First-principles data

Q: What does CCSD(T) at the basis limit give for the insertion reaction of AlF with the H3Si–SnH3 σ bond?
A: The insertion barrier height is 102.12 kJ/mol and the E(products) − E(reactants) is -66.81 kJ/mol.

Q: What does CCSD(T) (PySCF, jul-cc-pV(D+d)Z) give for the insertion reaction of In(SH) with the H3Si–SiH3 σ bond?
A: The insertion barrier height is 179.27 kJ/mol, the E(products) − E(reactants) is 2.02 kJ/mol and the triplet energy of the inserting species relative to its singlet is 258.51 kJ/mol.